Computed values

Crystal & Symmetry & System & Theory & WF [eV] \\
\hline
monoclinic TaNb10 intermetallic & C2/m, No. 12 & (100) surface, 16.2 Å film & HSE12s & 3.97 \\
trigonal La3 P2 S1(11-20) & P-3m1, No. 164 & 10.5 Å film & WC & 2.55 \\
hexagonal Zr3PtPd2Al3 intermetallic & P-62m, No. 189 & (10-10) surface, 11.9 Å film & r2SCAN+SOC & 3.61 \\
Co2AlSi & - & (110) film, about 8 Å thick (on the ordered crystal's own axes), with Ga for the outermost Al & DFT (PBEsol) & 4.98 \\